{"formula": "Si–C bond cleavage in the SiC or SiCO cluster model Si(OH)3-CH2Si(OH)3 by HF2⁻ in aqueous solution", "case": "3 added explicit waters, c(etchant) = 1 mol/L, along the associative path", "xc": "ωB97M-V/SMD//B3LYP-D4", "remark": "this method missed its lab check", "Gibbs free energy of activation ΔG‡ at 25 °C for the greatest climb from the reactants or any previously reached minimum [kJ mol⁻¹]": 137.8, "log₁₀(k_TST/s⁻¹) per bond (25 °C, [etchant] = 1 M)": -11.3, "log_10 of the second-order transition-state theory rate constant per bond in M⁻¹ s⁻¹ (25 °C, dilute limit)": -11.3}
{"formula": "the aqueous cleavage of the Si-O bond of Si(OSiH3)3-OH (a cluster model of SiO2) by water (helped by ethylenediamine)", "case": "3 further explicit waters, etchant at 1 mol/L, associative path", "xc": "ωB97M-V/SMD//B3LYP-D4", "remark": "this method missed its lab check", "Gibbs free energy of activation ΔG‡ at 25 °C for the greatest climb from the reactants or any previously reached minimum [kJ mol⁻¹]": 52.1, "log₁₀(k_TST/s⁻¹) per bond (25 °C, [etchant] = 1 M)": 3.7, "log_10 of the second-order transition-state theory rate constant per bond in M⁻¹ s⁻¹ (25 °C, dilute limit)": 4.8}
{"formula": "the aqueous cleavage of the Si-Ge bond of Si(GeH3)3-GeH3 (a cluster model of SiGe) by water (helped by NH3)", "case": "3 further explicit waters, etchant at 1 mol/L, associative path", "xc": "r2SCAN-D4/SMD//B3LYP-D4", "remark": "this method missed its lab check; ωB97M-V's barriers for Ge and SiGe are far above those from measured etch rates", "Gibbs free energy of activation ΔG‡ at 25 °C for the greatest climb from the reactants or any previously reached minimum [kJ mol⁻¹]": 83.5, "log₁₀(k_TST/s⁻¹) per bond (25 °C, [etchant] = 1 M)": -1.8}
{"formula": "aqueous cleavage of the In-O bond of In(OH)2(H2O)-OGa(OH)2(H2O) (a cluster model of an oxide of In, Ga, Zn or Sn, such as IGZO or ITO) by F⁻", "case": "with 3 extra explicit water molecules and 1 M etchant, route where the new group first attaches to the metal", "xc": "PBE0-D3(BJ)/SMD//B3LYP-D4", "remark": "this method missed its lab check; the metal has fewer neighbors than in many solids, so may react far more easily than its film; the metal may hold too few waters; ωB97M-V's barriers on metals are below measured ones; forms with a further bridge, which can be much lower, were left out", "Gibbs free energy of activation ΔG‡ at 25 °C for the greatest climb from the reactants or any previously reached minimum [kJ mol⁻¹]": 26.7, "log₁₀(k_TST/s⁻¹) per bond (25 °C, [etchant] = 1 M)": 8.1}
{"formula": "oxidative reaction of CH3C(O)OOH with the Ge–Ge linkage of Ge(GeH3)(OH)F–GeH3 (a molecular model of germanium) in aqueous medium", "case": "with 3 extra water molecules treated explicitly, 1 mol L⁻¹ etchant, oxidation via a multistep mechanism", "xc": "ωB97M-V/SMD//B3LYP-D4", "remark": "this method missed its lab check; B3LYP-D4 and ωB97M-V disagree, so the saddle may be misplaced; probably too high, as this functional overestimates saddles with a long O-O bond; ωB97M-V's barriers for Ge and SiGe are far above those from measured etch rates", "Gibbs free energy of activation ΔG‡ at 25 °C for the greatest climb from the reactants or any previously reached minimum [kJ mol⁻¹]": 105.5, "log₁₀(k_TST/s⁻¹) per bond (25 °C, [etchant] = 1 M)": -5.7, "log_10 of the second-order transition-state theory rate constant per bond in M⁻¹ s⁻¹ (25 °C, dilute limit)": -5.7}
{"formula": "the aqueous cleavage of the Ge-Si bond of Ge(SiH3)2(OH)-SiH3 (a cluster model of SiGe) by water (helped by H3PO4)", "case": "3 further explicit waters, etchant at 1 mol/L, direct path with no adduct", "xc": "ωB97M-V/C-PCM//B3LYP-D4", "remark": "this method missed its lab check; ωB97M-V's barriers for Ge and SiGe are far above those from measured etch rates", "Gibbs free energy of activation ΔG‡ at 25 °C for the greatest climb from the reactants or any previously reached minimum [kJ mol⁻¹]": 181.6, "log₁₀(k_TST/s⁻¹) per bond (25 °C, [etchant] = 1 M)": -19.0}
{"formula": "the aqueous cleavage of the Si-Si bond of SiF-Si at a corner of a ten-atom cage cut from silicon and capped with H, as on a (111) face (a cluster model of silicon) by acid hydrolysis with H3O⁺", "case": "3 further explicit waters, etchant at 1 mol/L, an alternative to the lowest path found, direct path with no adduct", "xc": "ωB97M-V/C-PCM//B3LYP-D4", "remark": "this method missed its lab check; a structure keeps a stray imaginary mode; probably too high, as the hydronium must stay beside the bond", "Gibbs free energy of activation ΔG‡ at 25 °C for the greatest climb from the reactants or any previously reached minimum [kJ mol⁻¹]": 184.6}
{"formula": "cleavage by F⁻ with NH4⁺ of the Si–N bond of Si(OSiH3)2(NH2)–NHSiH3, a silicon oxynitride cluster, in aqueous medium", "case": "extra explicit H2O: 3, etchant: 1 mol/L, preassociated, mechanism: associative, path: alternative to lowest found", "xc": "r2SCAN-D4/SMD//B3LYP-D4", "remark": "this method missed its lab check; ωB97M-V's Si-N barriers are far below those from measured etch rates", "Gibbs free energy of activation ΔG‡ at 25 °C for the greatest climb from the reactants or any previously reached minimum [kJ mol⁻¹]": 37.0}
{"formula": "F⁻-mediated oxidation of the Si-Si linkage of cluster SiF3-SiH3 (silicon model) by H2O2 in H2O", "case": "3 additional explicit waters, 1 M preassociated etchant, alternative (not the lowest) path, multistep oxidation", "xc": "LC-ωPBE-D3(BJ)/SMD//B3LYP-D4", "remark": "this method missed its lab check", "Gibbs free energy of activation ΔG‡ at 25 °C for the greatest climb from the reactants or any previously reached minimum [kJ mol⁻¹]": 58.8}
{"formula": "Si–N bond cleavage in Si(CH3)(NH2)2-NHSiH3 (SiCN cluster model) by two HF molecules in aqueous solution", "case": "extra explicit H2O: 3, etchant: 1 mol/L, preassociated, mechanism: associative, path: alternative to lowest found", "xc": "ωB97M-V/SMD//B3LYP-D4", "remark": "this method missed its lab check; ωB97M-V's Si-N barriers are far below those from measured etch rates", "Gibbs free energy of activation ΔG‡ at 25 °C for the greatest climb from the reactants or any previously reached minimum [kJ mol⁻¹]": 40.9}
{"formula": "Si–Si bond oxidation by H2O2 in the presence of HCl in water (SiHF2-SiH3 cluster model of Si)", "case": "+3 explicit H2O, [etchant] = 1 mol/L, preassociated, alternative to the lowest path, single-step oxidation", "xc": "ωB97M-V/SMD//B3LYP-D4", "remark": "this method missed its lab check", "Gibbs free energy of activation ΔG‡ at 25 °C for the greatest climb from the reactants or any previously reached minimum [kJ mol⁻¹]": 82.9}
{"formula": "combined attack of HF and H3O⁺ on a SiF3-N(CH3)SiH3 cluster representing SiCN with Si–N bond rupture in aqueous medium", "case": "extra explicit H2O: 3, etchant: 1 mol/L, preassociated, mechanism: associative, path: alternative to lowest found", "xc": "ωB97M-V/C-PCM//B3LYP-D4", "remark": "this method missed its lab check; rough, as a constrained structure stands in for a saddle; ωB97M-V's Si-N barriers are far below those from measured etch rates", "Gibbs free energy of activation ΔG‡ at 25 °C for the greatest climb from the reactants or any previously reached minimum [kJ mol⁻¹]": 68.0}
{"formula": "the aqueous cleavage of the Si-N bond of SiF3-NHBH2 (a cluster model of SiBN) by OH⁻", "case": "3 further explicit waters, etchant at 1 mol/L, associative path", "xc": "ωB97M-V/SMD//B3LYP-D4", "remark": "this method missed its lab check; ωB97M-V's Si-N barriers are far below those from measured etch rates", "Gibbs free energy of activation ΔG‡ at 25 °C for the greatest climb from the reactants or any previously reached minimum [kJ mol⁻¹]": 98.8, "log₁₀(k_TST/s⁻¹) per bond (25 °C, [etchant] = 1 M)": -4.5}
{"formula": "aqueous-phase oxidation of SiH2(GeH3)-GeH3 (a cluster representing SiGe) at the Si-Ge bond by the HO2⁻ ion", "case": "with 4 extra water molecules treated explicitly, 1 mol L⁻¹ etchant, oxidation via a multistep mechanism", "xc": "LC-ωPBE-D3(BJ)/SMD//B3LYP-D4", "remark": "this method missed its lab check; ωB97M-V's barriers for Ge and SiGe are far above those from measured etch rates", "Gibbs free energy of activation ΔG‡ at 25 °C for the greatest climb from the reactants or any previously reached minimum [kJ mol⁻¹]": 75.3, "log₁₀(k_TST/s⁻¹) per bond (25 °C, [etchant] = 1 M)": -0.4}
{"formula": "the aqueous oxidation of the Ge-Si bond of GeH(OH)2-SiH3 (a cluster model of SiGe) by H2O2", "case": "3 further explicit waters, etchant at 1 mol/L, a second alternative to the lowest path found, multistep oxidation", "xc": "PBE0-D3(BJ)/SMD//B3LYP-D4", "remark": "this method missed its lab check; rough, as a constrained structure stands in for a saddle; ωB97M-V's barriers for Ge and SiGe are far above those from measured etch rates", "Gibbs free energy of activation ΔG‡ at 25 °C for the greatest climb from the reactants or any previously reached minimum [kJ mol⁻¹]": 85.0}
{"formula": "Si-C scission of SiF3-CH2OH by OH⁻ in water, modelling a low-k film before or after plasma exposure", "case": "3 added explicit waters, c(etchant) = 1 mol/L, along the associative path", "xc": "ωB97M-V/SMD//B3LYP-D4", "remark": "this method missed its lab check", "Gibbs free energy of activation ΔG‡ at 25 °C for the greatest climb from the reactants or any previously reached minimum [kJ mol⁻¹]": 138.8, "log₁₀(k_TST/s⁻¹) per bond (25 °C, [etchant] = 1 M)": -11.5, "log_10 of the second-order transition-state theory rate constant per bond in M⁻¹ s⁻¹ (25 °C, dilute limit)": 1.7}
{"formula": "cleavage of the Si–C bond in SiF3-CH2Si(OH)3 (model cluster for SiC or SiCO) by aqueous F⁻", "case": "microsolvated by 3 extra waters, 1 mol/L etchant, associative route, not the most favorable path found", "xc": "PBE0-D3(BJ)/SMD//B3LYP-D4", "remark": "this method missed its lab check; the vibrations don't confirm a saddle", "Gibbs free energy of activation ΔG‡ at 25 °C for the greatest climb from the reactants or any previously reached minimum [kJ mol⁻¹]": 123.5}
{"formula": "reaction of Si(NHSiH3)(OH)2-NHSiH3 (Si3N4 cluster model) with two HF in water to break the Si–N bond", "case": "extra explicit H2O: 3, etchant: 1 mol/L, preassociated, mechanism: associative, path: alternative to lowest found", "xc": "ωB97M-V/SMD//B3LYP-D4", "remark": "this method missed its lab check; ωB97M-V's Si-N barriers are far below those from measured etch rates", "Gibbs free energy of activation ΔG‡ at 25 °C for the greatest climb from the reactants or any previously reached minimum [kJ mol⁻¹]": 47.8}
{"formula": "H2O2-induced Si–Ge bond oxidation with F⁻ participation in aqueous medium for a cluster mimicking SiGe (SiH2(OH)-GeH3)", "case": "3 extra explicit H2O, preassociated etchant at 1 mol/L, multistep oxidation", "xc": "ωB97M-V/C-PCM//B3LYP-D4", "remark": "this method missed its lab check; ωB97M-V's barriers for Ge and SiGe are far above those from measured etch rates", "Gibbs free energy of activation ΔG‡ at 25 °C for the greatest climb from the reactants or any previously reached minimum [kJ mol⁻¹]": 59.6, "log10 k (Eyring, per bond, k in s⁻¹, 25 °C, 1 M preassociated etchant)": 2.4}
{"formula": "combined attack of HF and H3O⁺ on a Sn(OH)-OSnOH cluster representing SnO with Sn–O bond rupture in aqueous medium", "case": "reactants plus 3 explicit H2O, preformed etchant complex conc. 1 M, incoming group attaches to the metal first", "xc": "ωB97M-V/SMD//B3LYP-D4", "remark": "this method missed its lab check; rough, as its top isn't a saddle; the metal has fewer neighbors than in many solids, so may react far more easily than its film; the metal may hold too few waters; ωB97M-V's barriers on metals are below measured ones; forms with a further bridge, which can be much lower, were left out", "Gibbs free energy of activation ΔG‡ at 25 °C for the greatest climb from the reactants or any previously reached minimum [kJ mol⁻¹]": 37.3, "log10 k (Eyring, per bond, k in s⁻¹, 25 °C, 1 M preassociated etchant)": 6.3}
{"formula": "aqueous oxidation of the Si-Si bond of Si(OH)3-SiH2CH3 (a cluster model of carbon-doped silicon) by H2O2", "case": "with 3 extra water molecules treated explicitly, 1 mol L⁻¹ etchant, oxidation via a multistep mechanism", "xc": "LC-ωPBE-D3(BJ)/SMD//B3LYP-D4", "remark": "this method missed its lab check", "Gibbs free energy of activation ΔG‡ at 25 °C for the greatest climb from the reactants or any previously reached minimum [kJ mol⁻¹]": 126.5, "log₁₀(k_TST/s⁻¹) per bond (25 °C, [etchant] = 1 M)": -9.4}
{"formula": "reaction of the HF2⁻ anion with TiF3–OTi(OH)3 (model compound for TiO2) that cleaves the Ti–O linkage in water", "case": "with 3 extra explicit water molecules and 1 M etchant, route where the new group first attaches to the metal", "xc": "ωB97M-V/SMD//B3LYP-D4", "remark": "this method missed its lab check; the metal has fewer neighbors than in many solids, so may react far more easily than its film; the metal may hold too few waters; ωB97M-V's barriers on metals are below measured ones; forms with a further bridge, which can be much lower, were left out", "Gibbs free energy of activation ΔG‡ at 25 °C for the greatest climb from the reactants or any previously reached minimum [kJ mol⁻¹]": 70.2, "log₁₀(k_TST/s⁻¹) per bond (25 °C, [etchant] = 1 M)": 0.5}
{"formula": "aqueous oxidation of the Si-H bond of Si(SiH3)(OH)2-H (a cluster model of silicon) by H2O2 with NH3", "case": "3 extra explicit H2O, preassociated etchant at 1 mol/L, multistep oxidation", "xc": "r2SCAN-D4/SMD//B3LYP-D4", "remark": "this method missed its lab check", "Gibbs free energy of activation ΔG‡ at 25 °C for the greatest climb from the reactants or any previously reached minimum [kJ mol⁻¹]": 41.6, "log10 k (Eyring, per bond, k in s⁻¹, 25 °C, 1 M preassociated etchant)": 5.5}
{"formula": "the aqueous cleavage of the Si-O bond of SiH(CH3)2-OSiH3 (a cluster model of a silylated oxide or low-k film) by H3PO4", "case": "3 further explicit waters, etchant at 1 mol/L, direct path with no adduct", "xc": "r2SCAN-D4/SMD//B3LYP-D4", "remark": "this method missed its lab check", "Gibbs free energy of activation ΔG‡ at 25 °C for the greatest climb from the reactants or any previously reached minimum [kJ mol⁻¹]": 87.1, "log₁₀(k_TST/s⁻¹) per bond (25 °C, [etchant] = 1 M)": -2.5}
{"formula": "reaction of the HF2⁻ anion with SiF3–NHBH2 (model compound for SiBN) that cleaves the Si–N linkage in water", "case": "3 added explicit waters, c(etchant) = 1 mol/L, along the associative path", "xc": "r2SCAN-D4/SMD//B3LYP-D4", "remark": "this method missed its lab check; ωB97M-V's Si-N barriers are far below those from measured etch rates", "Gibbs free energy of activation ΔG‡ at 25 °C for the greatest climb from the reactants or any previously reached minimum [kJ mol⁻¹]": 48.5, "log₁₀(k_TST/s⁻¹) per bond (25 °C, [etchant] = 1 M)": 4.3}
{"formula": "Si-Si oxidation in the Si(SiH3)(OH)2-SiH3 silicon cluster model by H2O2(aq)", "case": "with 2 extra water molecules treated explicitly, 1 mol L⁻¹ etchant, oxidation via a multistep mechanism", "xc": "ωB97M-V/C-PCM//B3LYP-D4", "remark": "this method missed its lab check", "Gibbs free energy of activation ΔG‡ at 25 °C for the greatest climb from the reactants or any previously reached minimum [kJ mol⁻¹]": 90.8, "log₁₀(k_TST/s⁻¹) per bond (25 °C, [etchant] = 1 M)": -3.1}
{"formula": "Si-Ge bond breaking by H2O, with assistance from NH3, in the water-solvated SiH(OH)2-GeH3 cluster model of SiGe", "case": "3 added explicit waters, c(etchant) = 1 mol/L, along the associative path", "xc": "r2SCAN-D4/SMD//B3LYP-D4", "remark": "this method missed its lab check; ωB97M-V's barriers for Ge and SiGe are far above those from measured etch rates", "Gibbs free energy of activation ΔG‡ at 25 °C for the greatest climb from the reactants or any previously reached minimum [kJ mol⁻¹]": 44.0, "log₁₀(k_TST/s⁻¹) per bond (25 °C, [etchant] = 1 M)": 5.1}